With r2SCAN+rVV10, we obtain for (cyclopentadienyl)tris(dimethylamido)zirconium adsorbed on a full inhibitor layer of (dimethylamino)trimethylsilane (bound by SiMe3(NMe2) → SiC5H14N* + ½ H2; 2.0 per nm²), less one molecule per cell, on clean tungsten (110) surface (lateral cell area: 1.48 nm²) a shortest distance from the molecule's C to the surface's W of 2.14 Å, a height of the precursor's Zr above the undisturbed layer's top heavy atom of -0.6 Å and a net Bader charge of the adsorbed molecule of -1.26 e.